{"compound": "AuZn3", "space_group": "Pm-3m", "method": "PBE+D3(BJ)", "DOS within ~0.2 eV of EF [states/eV per atom]": 0.242, "Fermi-surface average of vF [10⁵ m/s]": 13.34}
{"compound": "IrSn4", "space_group": "Ccce", "system": "-0.75% biaxial strain in the (001) plane", "method": "r²SCAN+SOC", "remark": "doubtful", "DOS within ~0.2 eV of EF [states/eV per atom]": 0.386}
{"compound": "WTiO4", "space_group": "Cmmm", "method": "PBE", "DOS within ~0.2 eV of EF [states/eV per atom]": 0.626}
{"compound": "LuYIn2", "space_group": "Fm-3m", "method": "PBE", "DOS within ~0.2 eV of EF [states/eV per atom]": 0.605, "Fermi-surface average of vF [10⁵ m/s]": 4.367}